First-principles data

Compound, Case, Theory, Remark, Result
H interstitial in amorphous In-Ga-Zn-O (In:Ga:Zn = 1:4:1), 174-atom sample no. 5, HISS + transition-state theory with r²SCAN prefactors, "a learned potential made the glass; the activation energy is too high, to judge by measurements", "base-10 logarithm of the defect diffusivity in cm²/s at 300 °C, Fermi energy at the conduction band edge, with trapping at charge -1 -14.1"
"H_i defect in amorphous In-Hf oxide, cation ratio In:Hf = 5:1", 155-atom sample no. 1, DD-PBE0 + transition-state theory with r²SCAN prefactors, "a learned potential made the glass; the activation energy is too high, to judge by measurements on In-Ga-Zn oxides", "log D (base 10, D in cm²/s) for the +1 charge state at 100 °C -18.5; log D (base 10, D in cm²/s) for the +1 charge state at 200 °C -14.9; log D (base 10, D in cm²/s) for the +1 charge state at 300 °C -12.5; log D (base 10, D in cm²/s) for the +1 charge state at 400 °C -10.8"
"H_i defect in amorphous In-Ga oxide, cation ratio In:Ga = 1:2", mean over samples, HSE06 + transition-state theory with r²SCAN prefactors, "a learned potential made the glass; the activation energy is too high, to judge by measurements", "log D (base 10, D in cm²/s) for the +1 charge state at 100 °C -18.9; log D (base 10, D in cm²/s) for the +1 charge state at 200 °C -15.2"
missing oxygen atom in a low-density amorphous InGaZnO4 network of 4.75 g/cm³, 168-atom sample no. 8, DD-PBE0 + transition-state theory with r²SCAN prefactors, a learned potential made the glass; not checked against measurements; corrected for the glass's own relaxation; a lower path may be missing, "log D (base 10, D in cm²/s) for the +2 charge state at 100 °C -22.1; log D (base 10, D in cm²/s) for the +2 charge state at 200 °C -18.0; log D (base 10, D in cm²/s) for the +2 charge state at 300 °C -15.4; log D (base 10, D in cm²/s) for the +2 charge state at 400 °C -13.5"